Simulation summary

PBE gives neutral In$_\text{P}$ (site 2 of 2) in Ga3 In3 P2 Sb4 in P2, No. 3 (24-site supercell, all Δμ = 0 relative to the elemental phases) (remark: doubtful) a formation enthalpy of 1.1 eV. MACE-MPA-0 (machine-learned potential) predicts that a neutral Ga-on-Sc antisite in ScGaAl2O6 in R3 (40-atom cell, from the pure elements) has a formation enthalpy of 4.0 eV. PET-OMat-S+D3(BJ) (machine-learned potential) gives neutral V$_\text{Cu}$ (site 2 of 3) in Cu10 Hf1 Sr1 in P6/mmm, No. 191 (36-site supercell, all Δμ = 0 relative to the elemental phases) a formation enthalpy of 1.2 eV. PBEsol predicts that neutral Si$_\text{Sn}$ (next to 1 Ge and 3 Si) in Ge1 Si1 Sn1 in P3m1, No. 156 (24-site supercell, all Δμ = 0 relative to the elemental phases) has a formation enthalpy of 0.0 eV. RPBE predicts that a neutral Al-on-Mg antisite in MgAl2 in I4/mmm (27-atom cell, Mg-rich) has a formation enthalpy of -0.1 eV. r²SCAN predicts that neutral V$_\text{Al}$ (next to 7 Al and 5 Cu) in Al4 Cu3 in C2/m, No. 12 (35-atom supercell, Al-rich conditions) (remark: doubtful: it includes the strain energy of another functional's geometry) has a formation enthalpy of 0.7 eV. EAM (force field) gives neutral Vac$_\text{V}$ in body-centered cubic vanadium (32-site supercell, all Δμ = 0 relative to the elemental phases) a formation enthalpy of 2.6 eV. In experiments on V (bcc, Im-3m), the vacancy formation energy is 2.2 eV. PBEsol predicts that neutral V$_\text{Ti}$ in Si4 Ta1 Ti1 in F222, No. 22 (36-site supercell, all Δμ = 0 relative to the elemental phases) has a formation enthalpy of 4.0 eV. revPBE+D3(BJ) predicts that neutral V$_\text{O}$ (site 1 of 3) in low-temperature lithium arsenate (32-site supercell, all Δμ = 0 relative to the elemental phases) (remark: doubtful: it includes the strain energy of another functional's geometry) has a formation enthalpy of 3.2 eV. SevenNet-l3i5+D3(BJ) (machine-learned potential) predicts that a neutral Al vacancy in zinc-blende AlP in F-43m (54-atom cell, P-rich) has a formation enthalpy of 2.1 eV. r²SCAN predicts that neutral Ga$_\text{i}$ in As3 Ga4 In2 Sb3 in P3m1, No. 156 (36-site supercell, all Δμ = 0 relative to the elemental phases) (remark: doubtful: it includes the strain energy of another functional's geometry) has a formation enthalpy of 1.6 eV. PBE+D3 gives neutral V$_\text{In}$ in corundum-type indium oxide (30-atom supercell, O-rich conditions) (remark: doubtful: it includes the strain energy of another functional's geometry) a formation enthalpy of 4.8 eV. PBEsol+D3(BJ) predicts that neutral V$_\text{Sn}$ in strontium stannate (SrSnO$_3$) in Imma, No. 74 (30-site supercell, all Δμ = 0 relative to the elemental phases) (remark: doubtful: it includes the strain energy of another functional's geometry) has a formation enthalpy of 11.4 eV. PET-OMat-S (machine-learned potential) predicts that neutral Mg$_\text{i}$ in Mg1 S1 Se1 Zn1 in P3m1, No. 156 (36-site supercell, all Δμ = 0 relative to the elemental phases) has a formation enthalpy of 1.0 eV. PET-OMat-S (machine-learned potential) gives a neutral Ni vacancy in FeCo2Ni in P3m1 (36-atom cell, from the pure elements) a formation enthalpy of 1.8 eV. PBEsol gives neutral Al$_\text{Ni}$ in Al7 Ni1 in P$\bar{1}$, No. 2 (32-atom supercell, Ni-rich conditions) a formation enthalpy of 1.0 eV.